Computed values

[r2SCAN+rVV10] an α-In2Se3-type monolayer of Ga2Se3 in its polar form, the polar form is taken with its fourfold metal below and sixfold above, in an applied vertical field D/ε0, positive upward, atoms held fixed, steps are vacuum above minus below, without the applied field's own drop (remark: not checked against measurements): potential jump in a 2 V/nm applied perpendicular field = 330.6 mV
[r2SCAN+rVV10] Al2O3 glass, one H2 molecule, guest in the most stable position of one cell, its centre 2.61 Å from the nearest atom of the empty glass, nearest guest–host pair H–O at 2.32 Å (remark: not checked against measurements; a learned potential made the glass): ΔE_sol (free gas → dissolved state, negative if exothermic) = 0.00 eV, zero-point energy (ZPE) contribution to the energy of solution = 0.12 eV
[r2SCAN+rVV10] Cu2O(100) with 5.6 bridging OH per nm² (a model of copper's native oxide), reaction Ru(tmm)(CO)3 → Ru(tmm)(CO)2* + CO (Ru(tmm)(CO)3 = tricarbonyl(trimethylenemethane)ruthenium) at a full inhibitor layer of (dimethylamino)trimethylsilane (bound by SiMe3(NMe2) + H* → SiC3H9* + C2H7N; 2.8 per nm²), less one molecule per cell,, 1.43 nm² cell: Bader atomic charge of the O atom taking part in the reaction, at the transition state = -1.19 e, Bader atomic charge of the Ru atom taking part in the reaction, at the transition state = 0.83 e, Bader atomic charge of the C atom taking part in the reaction, at the transition state = 0.97 e
[r²SCAN] Ta at the Σ5 (210)[001] symmetric tilt grain boundary in bcc Mo, substituting on the most open Mo site, one solute atom per 0.89 nm² (remark: this method missed its lab check): energy of the segregated solute minus that of the solute on a substitutional site in bulk Mo = -0.13 eV
[r2SCAN+rVV10//rev-vdW-DF2] cyclo[C(CH3)CH2CH2CH2CH2]_ads → cyclo[C(CH3)CH2CH2CH2CH]_ads + H_ads at the platinum (111) surface (remark: the same calculation in rev-vdW-DF2 missed its lab check): activation energy (Ea) relative to the adsorbed reactant state = 0.47 eV
[r2SCAN+rVV10] bixbyite In2O3(111) with 3.4 bridging OH nm⁻², after Br substitution of 3.4 OH nm⁻², reaction OH(surface) + 1/2 Br2(g) → Br(surface) + 1/2 O2(g) + 1/2 H2(g), 1.78 nm^2 surface supercell (remark: not checked against measurements): ΔEr averaged over coverage from 0 to this value = 1.10 eV
[r2SCAN+rVV10] α-cristobalite SiO2(101) with 4.9 single silanols per nm², etch step (*O)3SiF + H2(g) → (*O)2SiHF + *OH (H2 breaking the Si-O back bond), 1.63 nm² cell: new Si-H bond length in the product = 1.46 Å, new O-H bond length in the product = 0.96 Å
[HSE06 ΔSCF on r2SCAN geometries] cubic Y2O3 [Ia-3], interstitial O, charge -2, atom: O with 4 Y at 2.22 Å and 6 O at 2.63 to 2.68 Å, part of the defect (remark: such values missed their lab check): O 1s core-level shift relative to the perfect crystal = -1.50 eV